First-principles data

## hcp Pb, (0001) facet, 8.9 Å film
DFT (PBE) results
mean nearest-neighbour (NN) spacing: 3.506 Å
separation of the film's two opposite outermost atomic planes: 5.882 Å
min. internuclear distance: 3.506 Å